Si2N2O in non-crystalline form, reaction Si-O + CH3OH → Si-OCH3 + H-O of one molecule with one Si-O bond, at one 1.64 Å bond picked as typical, with the attacked Si bonded to 1 O and 3 N, and the leaving O to 2 Si at an angle of 114° to the bond, in the product / r2SCAN+rVV10 (remark: a learned potential made the glass; other bonds change too; the attacked bond doesn't fully break) / attacked-Si Bader charge: 3.13 e / QTAIM charge of the leaving O atom: -1.57 e / Bader effective charge of the O atom originating from the molecule: -1.42 e / Bader charge of the transferred hydrogen: 0.69 e